[r²SCAN] La2NiGe3 (Pmm2, no. 25): avg. Im ε_inter for λ from 800 to 2500 nm = 31